Calculated properties

| formula | space group | system | method | remark | result |
|---|---|---|---|---|---|
| Zr2Si | I4/mcm | 0.2 at.% excess Si | RPBE + dilute-defect thermodynamics | the same calculation in r2SCAN missed its lab check on diffusion in compounds; a lower path may exist | in-plane (⟂ c) effective diffusion activation energy at 300 °C, Si vacancy mechanism, including formation and migration terms 9.11 eV; apparent basal-plane diffusion activation energy at 300 °C, Si antisite–vacancy complex mechanism, formation plus migration 4.14 eV; apparent basal-plane diffusion activation energy at 300 °C, Zr antisite–vacancy complex mechanism, formation plus migration 13.78 eV; Q_eff for basal-plane diffusion via divacancies at 300 °C, E_f + Em 7.51 eV; in-plane (basal) effective diffusion activation energy for interstitial Si at 300 °C, sum of formation and migration energies 3.54 eV; in-plane (basal) effective diffusion activation energy for interstitial Zr at 300 °C, sum of formation and migration energies 7.05 eV |
| decomposition of surface-bound Mo(C₂H₅)F to surface-bound Mo(C₂H₅) and fluorine adatom on Mo(110) | - | - | harmonic transition-state theory on RPBE//rev-vdW-DF2 | - | log10 of the rate constant of the forward reaction in s⁻¹ at 200 °C 5.4; log10 of the rate constant of the forward reaction in s⁻¹ at 300 °C 6.7; log10 of the rate constant of the forward reaction in s⁻¹ at 400 °C 7.6; log10 of the reverse rate coefficient in s⁻¹ per surface site at 300 °C, for unit coverages of the reacting species 11.7 |